Q: What does phonons at Γ and the response to a field (r2SCAN) give for Sr3GeBr2 [C2/m] (temperature: 600, bands: hse06, carriers: holes, doping: 19)?
A: The DC dielectric constant specified in the AMSET settings is 15.2 and the effective phonon energy for polar optical scattering is 17 meV.

Task: estimate the r²SCAN result for Mo3W [Fm-3m, no. 225].
Answer: ΔH_f 0.00 eV per atom

Task: estimate the r2SCAN, with independent particles result for AuRu2Sc3 [P-3m1, no. 164].
Answer: imaginary part of the film's refractive index at 365 nm 2.68 and film refractive index at 365 nm 3.25

Q: What does r²SCAN give for CrAs [P63/mmc]?
A: The magnetic moment per atom is 0.00 Bohr magnetons per atom.
Experiment gives CrAs (zincblende, F-43m) a saturation moment per atom of 1.5 μB (film, 300 K, epitaxial on GaAs(001), field in plane, SQUID magnetometry).

Task: estimate the Boltzmann equation in r2SCAN+rVV10 result for In5As3S3 [Pmm2, no. 25].
Answer: relative coherence contribution to the lattice thermal conductivity at 300 K (dispersion-corrected r2SCAN) 1.94 %, anisotropy factor κ_lat(max)/κ_lat(min) at T = 300 K from the BTE with the r2SCAN meta-GGA 2.72, lowest principal lattice thermal conductivity at 300 K from the phonon Boltzmann equation with r2SCAN force constants 2.32 W/(m·K), mean fractional phonon linewidth ⟨Γ/ω⟩ at T = 300 K from vdW-corrected r²SCAN 1.7 % and average κ_L at 300 K (BTE, r2SCAN) 4.00 W/(m·K)

Q: What does r2SCAN, harmonic give for TiGeO4 [Cmmm] (element: Ti)?
A: The minimum optical phonon frequency at q = 0 (r2SCAN, imaginary given as negative) is 117 cm-1, the frequency of the top phonon branch at Γ at the r2SCAN level, ignoring LO-TO splitting is 826 cm-1, the lowest cell-doubling phonon frequency (r2SCAN, negative if imaginary) is 100 cm-1, the largest imaginary phonon frequency (r2SCAN, given as negative, 0 if none) is 0 cm-1, the highest r2SCAN phonon frequency is 844 cm-1 and the mode-averaged phonon frequency ω_avg from the r2SCAN meta-GGA is 417 cm-1.

Task: estimate the r²SCAN result for PbTh2C [R-3m, no. 166].
Answer: average volume per atom 25.6 Å³/atom

Task: estimate the r2SCAN+U result for the monoclinic MoGd2O6(221) surface.
Answer: γ_surf 0.89 J/m2